CaCd2ZnS4 in R3m, no. 160, lattice parameters set to CaCd2ZnSe4 values
functional: HISS
lowest Γ-point phonon frequency excluding acoustic modes (imaginary reported as negative): 37.50 1/cm